{"compound": "TiAl3 (titanium trialuminide)", "system": "film, in (100) orientation,, approximately 10 Å thick", "method": "RPBE", "work function φ [eV]": 4.3}
{"compound": "CdLiO2(11-20) slab", "space_group": "R-3m", "system": "film 6.4 angstroms in thickness", "method": "vdW-DF-C09", "work function φ [eV]": 5.5}